DFT results

1. the reaction H2O2* → 2 OH* on Rh(111) precovered with 6.0 Cl per nm², 1.01 nm² cell: r²SCAN+rVV10//rev-vdW-DF2 (remark: the same calculation in rev-vdW-DF2 missed its lab check on clean surfaces' barriers; an adsorbed state may be short-lived; the saddle has no imaginary mode on a rigid slab; the saddle is mainly another motion than the bond's breaking; the slab's lower magnetic state isn't used) transition-state energy relative to the adsorbed reactant 0.09 eV
2. CH3OH* dissociating to CH2OH* + H* on Ir(111) at 2.5 Me-amd/nm², 1.61 nm² cell, Me-amd: N,N'-dimethylacetamidinate: r²SCAN+rVV10//rev-vdW-DF2 (remark: the same calculation in rev-vdW-DF2 missed its lab check on clean surfaces' barriers) transition-state energy relative to the adsorbed reactant 0.72 eV, reverse reaction barrier with respect to separately adsorbed products 0.98 eV, transition-state level on the energy profile, with the gas-phase reactant as zero -0.04 eV
3. breakup of surface-bound RuCl2(CO)3 into adsorbed RuCl2(CO)2 and CO fragments on the (0001) face of ruthenium already carrying 3.9 C2H5 per square nanometer, supercell area of 1.02 nm²: rev-vdW-DF2 (remark: this method missed its lab check on clean surfaces' barriers) transition-state energy relative to the adsorbed reactant 0.46 eV, transition-state level on the energy profile, with the gas-phase reactant as zero -3.82 eV, ΔEa,app (covered − clean), with gas-phase reference states 0.82 eV
4. N2H4* → NH2NH* + H* on Mo(321) already carrying 2.7 × 10¹⁴ CH2CHCH2/cm², supercell area of 1.11 nm²: RPBE//rev-vdW-DF2 (remark: the layer rearranges into a higher form than its reference, and a lower one may exist) transition-state energy relative to the adsorbed reactant 0.49 eV
5. reaction Al(N(CH3)2)3* → Al(N(CH3)2)2* + N(CH3)2* on Al/Ni-terminated NiAl(110) precovered with 12.2 Al per nm², supercell area of 1.64 nm²: RPBE//rev-vdW-DF2 transition-state energy relative to the adsorbed reactant 0.63 eV, transition-state level on the energy profile, with the gas-phase reactant as zero -0.02 eV, ΔEa,app (covered − clean), with gas-phase reference states 0.09 eV
6. reaction vtms* → Si(CH3)2(CHCH2)* + CH3* on Al/Cu-terminated θ-CuAl2(101), vtms: vinyltrimethylsilane, SiC5H12: rev-vdW-DF2 (remark: this method missed its lab check) transition-state energy relative to the adsorbed reactant 1.44 eV, transition-state level on the energy profile, with the gas-phase reactant as zero 0.55 eV
7. Zr(C2H5)Cl3* → ZrCl3* + C2H5* on D0₂₃ ZrAl3(110) (Al-terminated): RPBE//rev-vdW-DF2 transition-state energy relative to the adsorbed reactant 0.44 eV
8. reaction Al(iPr-amd)(C2H5)2* → Al(C2H5)2* + iPr-amd* on Al/Cu-terminated η2-CuAl(001) (axes b < c < a), iPr-amd: N,N'-diisopropylacetamidinate: RPBE//rev-vdW-DF2 (remark: the reactant is unbound in this method, so this means little; the top lies below the separated reactants or products) transition-state energy relative to the adsorbed reactant -0.24 eV
9. H2O(ads) → OH(ads) + H(ads) on Al-terminated Ni2Al3(10-11): rev-vdW-DF2 (remark: this method missed its lab check) transition-state energy relative to the adsorbed reactant 0.26 eV, transition-state level on the energy profile, with the gas-phase reactant as zero -0.48 eV